{"formula": "hexagonal gallium mononitride", "case": "Ge at the N position (Ge_{N}), charge +1, spin 1, about C3v symmetry, nucleus: Ga with 4 N at 1.96 Å, 3.31 Å from the atom with the most spin", "xc": "DFT-HSE06", "⁶⁹Ga nuclear quadrupole coupling eQV_zz/h [MHz]": 1.01, "quadrupolar asymmetry parameter ηQ": 0.00, "∫(ρ↑ − ρ↓) dV over the atom's Voronoi cell [electrons]": -0.003, "atomic s spin population ρs (PAW sphere) [electrons]": -0.001, "p-projected spin magnetization within the atom's PAW sphere [electrons]": 0.001}
{"formula": "amorphous TiO2 with 4.1 OH per nm²", "case": "reaction O-H* + MoO2Cl2 → O-MoO2Cl* + HCl at a full inhibitor layer of aniline (bound by aniline + OH* → C6H6N* + H2O; 2.7 per nm²), less one molecule per cell,, 1.46 nm² cell, gas at 10 Pa", "xc": "transition-state theory on r2SCAN+rVV10", "remark": "not checked against measurements; one patch of a glass that a learned potential made; with estimated vibrations", "log10 of the site-normalised net rate (s⁻¹) at 250 °C, parallel reactions not considered": 3.4, "log10 of the site-normalised net rate (s⁻¹) at 400 °C, parallel reactions not considered": 2.8, "log10 of the site-normalised net rate (s⁻¹) at 550 °C, parallel reactions not considered": 2.2}
{"formula": "gas-phase reaction GaMe2(NiPr2) → GaMe2 + NiPr2", "xc": "a collision-limit estimate on r2SCAN-D4//PBE0-D3(BJ)", "remark": "not checked against measurements", "maximum possible log10 k∞ at 200 °C, k∞ in s⁻¹": -13.1, "maximum possible log10 k∞ at 300 °C, k∞ in s⁻¹": -7.3, "maximum possible log10 k∞ at 400 °C, k∞ in s⁻¹": -3.3}
{"formula": "hydrogen interstitial defect in a-In-Ga-O, In/Ga = 1/5", "case": "Ga–H configuration (1.57 Å), 2.43 Å between H and the closest O, charge state q = -1", "xc": "DFT-r2SCAN", "remark": "a learned potential made the glass; this method's wavenumbers just missed their lab check", "maximum harmonic vibrational wavenumber of H [cm-1]": 1903, "QTAIM charge of H [e]": -0.43}
{"formula": "A15 V3Sb", "case": "r2SCAN-optimized geometry", "xc": "DFT-HSE06", "remark": "this method found a gap on its coarse mesh, which may be false", "ρ₀λ product (constant mean free path approximation) [×10⁻¹⁶ Ω m²]": 46.7}
{"formula": "O-vacancy complex with 2 N in place of 2 neighboring O, near the interface between amorphous Al2O3 and the amorphous InGa3Zn2O8 beneath it", "case": "d_int = 0.7 Å (in a-Al2O3, from interface #1)", "xc": "DFT-HSE06", "remark": "one site in one model; the glass itself may hold the carrier; includes a wider rearrangement of the stack; this method missed its lab check", "Et − Ev (+2/0), a-InGa3Zn2O8 [eV]": 2.18}
{"formula": "amorphous Al2O3 with 7.2 OH per nm²", "case": "reaction O-H* + AlMe3 → O-AlMe2* + CH4 (AlMe3 = trimethylaluminium) at a full inhibitor layer of aniline (bound by aniline + OH* → C6H6N* + H2O; 4.5 per nm²), 1.11 nm² cell", "xc": "optB88-vdW//r2SCAN+rVV10", "remark": "not checked against measurements; one patch of a glass that a learned potential made; the slab has a lower form", "transition-state level, with the zero of energy at the separated reactants [eV]": 0.58, "transition-state energy relative to the adsorbed state [eV]": 1.12, "inhibitor-induced shift in transition-state energy (inhibited minus uninhibited surface, each at its best site) [eV]": 2.06, "reaction energy from the separated reactants to the adsorbed products [eV]": -0.65, "overall energy change of reaction from isolated reactants to isolated products [eV]": -2.25}
{"formula": "amorphous Ga-Zn oxide (Ga:Zn = 5:1)", "case": "O atom (bonded to 2 Ga and 1 Zn; 2.57 Å from the defect) at an O vacancy holding one H (charge +1; as H on metal; the missing O was bonded to 3 Ga; nearest metals Ga at 1.7 Å, Ga at 1.8 Å, Ga at 2.2 Å, Ga at 3.5 Å and Ga at 3.5 Å)", "xc": "LAK on r2SCAN geometries", "remark": "such values missed their lab check; a learned potential made the glass", "nuclear quadrupole coupling constant C_Q of ¹⁷O [MHz]": 3.85}